Sc3Zr6Hg4B16 (P-3m1) / r2SCAN / D_calc: 7.72 g/cm³ / energy above the convex hull of competing phases: 21 meV atom⁻¹ / atomisation energy per atom: 5.95 eV atom⁻¹ / density of states at the Fermi level: 0.18 per eV per atom
VBO4 (I-4) / r2SCAN+rVV10 / D_calc: 2.63 g/cm³ / energy above the convex hull of competing phases: 36 meV atom⁻¹ / atomisation energy per atom: 6.24 eV atom⁻¹